DFT results

hybrid DFT (HSE06) gives GeInO6Sb [P312, no. 149] a volume of 11.3 Å³ per atom.
DFT (r2SCAN) predicts that Ta2MoB4 [Immm] has a volume of 10.1 Å³ per atom.
hybrid DFT (HSE06) predicts that AsLiMg3Si [Pmm2, no. 25] has a volume of 20.6 Å³ per atom.
DFT (r2SCAN) predicts that A15 Mo3Pt [Pm-3n, no. 223] has a density of 12.95 g/cm³, an energy above competing phases of 70 meV/atom, a cohesive energy of 5.75 eV/atom and a states at Fermi level of 0.94 per eV per atom.
r2SCAN+rVV10 gives Ge2O6Zr [R3, no. 146] (NSP calculation) a density of 5.45 g/cm³ and a cohesive energy of 5.87 eV/atom.
r2SCAN+rVV10 gives BiBrCaO2 [P21/m, no. 11] an energy of formation of -2.14 eV per atom.
r2SCAN+rVV10 predicts that Cd3Cu2Pd2Sn [R-3m, no. 166] has a net moment of 0.00 μB per atom.
DFT (r2SCAN) gives O8PbSi3 [Immm, no. 71] an energy of formation of -2.18 eV per atom.
r2SCAN+rVV10 predicts that AlNaO4Si [Pc, no. 7] (NSP calculation) has an energy of formation of -2.96 eV per atom. Experimentally, AlNaO4Si (nepheline, P63) has a formation enthalpy of -2090.4 kJ/mol (298 K).
DFT (r2SCAN) gives LiGaS2 [I-42d] an energy of formation of -1.19 eV per atom.
DFT (r2SCAN) predicts that Na2O5PbSr2 [C2, no. 5] has a volume of 15.1 Å³ per atom.
hybrid DFT (HSE06) gives AsO4Sb [P21/m, no. 11] a calculated band gap of 4.71 eV.
r2SCAN+rVV10 gives BiCl4Sb [P1, no. 1] an energy of formation of -0.94 eV per atom.
DFT (PBEsol) gives Cd6In5 [P4/mmm, no. 123] a logarithmic mean energy of the phonons that couple of 4.8 meV, a London penetration depth without defects of 37 nm, a coherence length without defects of 406 nm, a spread of the superconducting gap over the Fermi surface of 21 % and a product of λ and the phonons' mean square energy of 45 meV².
DFT (r2SCAN) gives Cu3Na3OTe2 [P31m, no. 157] a net moment of 0.00 μB per atom.
DFT (r2SCAN) gives Zn2NiO4 [Cmmm] an energy of formation of -1.30 eV per atom.
r2SCAN+D4 gives GeTe4Y [P4/nmm, no. 129] a volume of 29.5 Å³ per atom.
DFT (r2SCAN) gives CFKO3Zn [P-6c2, no. 188] a highest vibration at Γ, without the longitudinal shift of 1451 cm⁻¹, a frequency of the strongest infrared line of 1451 cm⁻¹, a share of the strongest infrared line in the strength of all of 74 %, a strength of the strongest infrared line of 2744 km/mol per formula unit and a strength per volume of all the infrared lines of 41.09 km/mol per Å³.
DFT (r2SCAN) predicts that Be2Tc [P-62m, no. 189] has an energy of formation of 0.36 eV per atom.
DFT (PBE) gives PtGe2 [Pa-3] a net moment of 0.00 μB per atom.
DFT (r2SCAN) predicts that B2S4Sr [I422, no. 97] (temperature: 300) has a lattice thermal conductivity in its best direction at 300 K by the Boltzmann equation in r2SCAN of 22.10 W/(m K), a lattice thermal conductivity in r2SCAN at 300 K in the worst direction of 3.59 W/(m K), a ratio of the lattice thermal conductivity in r2SCAN at 300 K in the best direction to that in the worst of 6.2, a mean lattice thermal conductivity with one isotope of each element at 300 K by the Boltzmann equation in r2SCAN of 10.15 W/(m K), a mean width of the phonons, as a share of their frequency, in r2SCAN at 300 K of 1.3 % and a share of the lattice thermal conductivity that is tunnelling between modes at 300 K by the Boltzmann equation in r2SCAN of 3 %.
r2SCAN+D4 gives F7Hg2Sb [C2/m, no. 12] an energy of formation of -2.04 eV per atom.
DFT (r2SCAN) gives F6MgRa2 [P-3m1, no. 164] a density of 7.12 g/cm³, an energy above competing phases of -3 meV/atom and a cohesive energy of 5.11 eV/atom.
PBEsol, Reuss's bound at 300 K predicts that half-Heusler BiDyPd has a Reuss bulk modulus at 300 K by PBEsol of 86.6 GPa.